- SnS2/HfNBr bilayer: HSE06 with r²SCAN's spin-orbit shift calculated lower sheet's gap 2.97 eV, calculated upper sheet's gap 2.46 eV
- InF3(10-14) [R-3c] grown on Al2O3(11-23) [R-3c]: r²SCAN+rVV10 work of separation 2.20 J/m², shortest distance across 1.72 Å, interface dipole 1.61 eV